Crystal & Symmetry & Case & Functional & Remark & Highest optical phonon frequency at Γ [cm-1] \\
\hline
N$_4$NbRuZr$_2$ & Cmmm & - & PET-MAD-S 1.6 (machine-learned potential) & without LO-TO splitting & 563 \\
Sr2HfSnO6 & C2/m & - & MACE-MPA-0 (machine-learned potential) & without LO-TO splitting & 734 \\
N$_2$OZr$_2$ & P2$_1$/m & - & r2SCAN meta-GGA & without LO-TO splitting & 683 \\
CuInSn & I4mm & - & PET-OMat-S (machine-learned potential) & without LO-TO splitting & 115 \\
S$_4$SnZr & - & freestanding sheet & GGA-PBEsol & without LO-TO splitting & 350 \\
KBiS2 & R-3m & - & MACE-MPA-0 (machine-learned potential) & without LO-TO splitting & 237 \\
ordered Ga$_{0.75}$Al$_{0.25}$As & P3m1 & uniaxially strained by +0.75% along [0001] & GGA-PBEsol & without LO-TO splitting & 360 \\
CuAu-I Ga$_{0.5}$Al$_{0.5}$As & - & - & GGA-PBE & without LO-TO splitting & 358 \\
BiSbSeTe$_2$ & R3m & - & DFT-LDA & without LO-TO splitting & 171 \\
AlO$_3$Sc & R3c & under 4 GPa & GGA-PBEsol & without LO-TO splitting & 724 \\
Ir2GeSi & P4/mmm & - & PET-OMat-S (machine-learned potential) & without LO-TO splitting & 406 \\
Br$_2$Cs$_4$FH & Cmmm & - & SevenNet-0 (machine-learned potential) & without LO-TO splitting & 684 \\